First-principles data

According to PET-OMat-S (machine-learned potential), Mo2ZnCdO8 in P2 ((100)-plane biaxial strain: +1.6%) has a strain-induced change in total energy of 3.345 meV atom⁻¹ and an average in-plane stress (tensile positive) of 2.672 GPa.
At the HSE06@PBE level, ZnCdMg2O4 in P4/mmm ((100)-plane biaxial strain: -0.5%) shows a calculated direct gap Eg,dir of 3.600 eV.
According to GGA-PBEsol, Ti2BiKO6 in I-42m has a formation energy from the elements of -2.50 eV atom⁻¹.
According to PBE+SOC, rocksalt TiC has a νH of 0.213, a speed of sound (longitudinal, polycrystalline) of 10.01 km s⁻¹, a polycrystalline shear wave velocity of 6.047 km s⁻¹ and a Debye temperature derived from elastic moduli of 918.8 K. In experiments on TiC (Fm-3m), the Poisson's ratio is 0.19 (ceramic, 298 K, hot-pressed, pulse echo overlap), the longitudinal speed of sound is 10.03 km/s (298 K), the transverse speed of sound is 6.1 km/s (ceramic, 96% dense, pulse-echo ultrasonic) and the Debye temperature is 940 K (from elastic constants).